Computed values

Compound, Symmetry, System, Theory, Result
Y2PdTe, R3m, -, HSE06 hybrid DFT, computed band gap 0.00 eV
GePdSiZr, "Pmn2₁, #31", in the unit cell of ZrNiGeSi, DFT (PBEsol), average DOS within approximately ±0.2 eV of the Fermi level 0.259 states/eV per atom
half-Heusler BiRhZr, -, +1% equibiaxial strain in (001), HSE06 hybrid DFT, computed band gap 1.27 eV
BiIrO₆Pb₂, "R3̄, #148", -, SevenNet-l3i5 (machine-learned potential), volume per atom 14.9 Å^3/atom